Simulation summary

Calculations on RuLa₂Si (#160) with GGA-PBEsol (remark: doubtful: the average over energy may be far from the value at the Fermi level itself, and can even change the other way) yield a near-Fermi-level density of states (DOS, window half-width ≈ 0.4 eV) of 1.085 states/eV per atom.
Calculations on Sr5As3 (P63/mcm) with DFT-LDA yield a near-Fermi-level density of states (DOS, window half-width ≈ 0.4 eV) of 0.235 states/eV per atom.